Calculated properties

trigonal InGa5P6 (P31m, no. 157)
functional: DFT-LDA
electron effective mass: 0.13 m_e

Sr2Ca4P3At3 (C2/m)
functional: r2SCAN meta-GGA
remark: doubtful
electron effective mass: 0.48 m_e

orthorhombic Al4TiSnO10 (Amm2, no. 38)
functional: r2SCAN+D3(BJ)-ATM
electron effective mass: 4.32 m_e

cubic PbSi7C8 (F-43m, no. 216)
functional: DFT-LDA
electron effective mass: 0.51 m_e